{"formula": "clean RuAl(110) slab", "case": "C atom (bonded to 3 C, and to Ru of the surface) of intact adsorbed Pt(MeCp)Me3, surface concentration Γ = 1.00 nm⁻²", "xc": "r²SCAN+rVV10", "remark": "partly dissociated, with a bond stretched by over 18%; at best metastable, as a reacted form is lower", "shortest C–C bond length [Å]": 1.44, "longest C-C bond distance [Å]": 1.50, "C(adsorbate)-Ru(surface) bond distance [Å]": 2.25, "vertical offset Δz from the highest non-H atom of the pre-adsorption surface [Å]": 2.3}
{"formula": "gaseous tricarbonyl(methylcyclopentadienyl)manganese (Mn(MeCp)(CO)3)", "case": "C atom (bonded to 3 C and Mn), isolated molecule", "xc": "r²SCAN+rVV10", "shortest C–C bond length [Å]": 1.42, "longest C-C bond distance [Å]": 1.49, "interatomic distance between bonded C and Mn atoms [Å]": 2.16}
{"formula": "Ru(0001)-(2×2) with 0.25 ML of O in hcp sites", "case": "C atom (bonded to 3 C and Ru; one of 3 alike) of intact adsorbed (2,4-dimethylpentadienyl)(ethylcyclopentadienyl)ruthenium, surface concentration Γ = 0.99 nm⁻²", "xc": "r²SCAN+rVV10", "shortest C–C bond length [Å]": 1.43, "longest C-C bond distance [Å]": 1.50, "interatomic distance between bonded C and Ru atoms [Å]": 2.24, "vertical offset Δz from the highest non-H atom of the pre-adsorption surface [Å]": 3.7}
{"formula": "amorphous SiO₂ bearing 4.1 silicon-bound CH₃ groups per square nanometer", "case": "C atom (in C7H6O; bonded to 3 C) of reacted benzaldehyde (turned into C8H9O (with CH3 from the slab, on Si)), surface concentration Γ = 0.69 nm⁻²", "xc": "r²SCAN+rVV10", "remark": "one small patch, and a learned potential made the glass; other products may be lower", "shortest C–C bond length [Å]": 1.39, "longest C-C bond distance [Å]": 1.51, "vertical offset Δz from the highest non-H atom of the pre-adsorption surface [Å]": 0.3}
{"formula": "bare Mo(110)", "case": "C atom (in C4F4; bonded to 2 C, and to 3 Mo of the surface) of reacted hexafluorobutadiene (split into C4F4 (on Mo) and 2 × F (on Mo)), coverage 0.89 per nm²", "xc": "r²SCAN+rVV10", "remark": "other products may be lower", "shortest C–C bond length [Å]": 1.41, "longest C-C bond distance [Å]": 1.46, "shortest C–Mo_surf bond distance [Å]": 2.15, "d_max(C–Mo) to the surface [Å]": 2.53, "vertical offset Δz from the highest non-H atom of the pre-adsorption surface [Å]": 1.7}
{"formula": "hydroxylated (0001) surface of α-Al₂O₃ with a bridging OH density of 15.3 nm⁻²", "case": "C atom (in C13H17HfO; bonded to 3 C and Hf) of the adsorbed product of the step O-H* + Hf(MeCp)2Me(OMe) → O-Hf(MeCp)2(OMe)* + CH4, surface concentration Γ = 0.73 nm⁻²", "xc": "r²SCAN+rVV10", "remark": "the product may have lower forms", "shortest C–C bond length [Å]": 1.41, "longest C-C bond distance [Å]": 1.50, "interatomic distance between bonded C and Hf atoms [Å]": 2.57, "vertical offset Δz from the highest non-H atom of the pre-adsorption surface [Å]": 3.3}
{"formula": "pristine monoclinic ZrO₂(1̄11)", "case": "C atom (in C4F4; bonded to 2 C and F) of reacted hexafluorobutadiene (split into C4F4 (on O and Zr) and 2 × F (on Zr)), surface concentration Γ = 0.75 nm⁻²", "xc": "r²SCAN+rVV10", "remark": "other products may be lower", "shortest C–C bond length [Å]": 1.33, "longest C-C bond distance [Å]": 1.44, "interatomic distance between bonded C and F atoms [Å]": 1.35, "vertical offset Δz from the highest non-H atom of the pre-adsorption surface [Å]": 1.7}
{"formula": "Si(100)-(2×1):Cl with Cl–Si–Si–Cl dimers", "case": "C atom (in C7H6O; bonded to 3 C) of reacted benzaldehyde (inserted into a surface Si-Si bond), surface concentration Γ = 0.85 nm⁻²", "xc": "r²SCAN+rVV10", "remark": "other products may be lower", "shortest C–C bond length [Å]": 1.39, "longest C-C bond distance [Å]": 1.50, "vertical offset Δz from the highest non-H atom of the pre-adsorption surface [Å]": 0.9}